Calculated properties

formula & symmetry & functional & result \\
\hline
Y3CuS2 & Immm & DFT (r2SCAN) & density of electronic states at ε_F 0.70 per eV per atom \\
RbKAgF6 & Cm & hybrid DFT (HSE06) & calculated E_g 2.1 eV \\